DFT results

formula  system  functional  remark  harmonic free energy of adsorption at 10 Pa and 200 °C [eV]  harmonic free energy of adsorption at 10 Pa and 300 °C [eV]  harmonic free energy of adsorption at 10 Pa and 400 °C [eV]
cod adsorbed on Al/Cu-terminated η2-CuAl(001) (axes b < c < a)  cod: 1,5-cyclooctadiene  r2SCAN+rVV10//rev-vdW-DF2  the same calculation in rev-vdW-DF2 missed its lab check on binding energies  -0.01  0.28  0.55
Al(CH2CHCH2)(C2H5)2* on Al-terminated NiAl(100)  -  rev-vdW-DF2  this method missed its lab check on binding energies; some starts fell apart, so it may be short-lived  -1.29  -0.97  -0.65
Al-terminated Ni2Al3(10-11) with adsorbed AlH(N(CH3)2)2  -  optB88-vdW//rev-vdW-DF2  the same calculation in rev-vdW-DF2 missed its lab check on binding energies  -1.73  -1.41  -1.10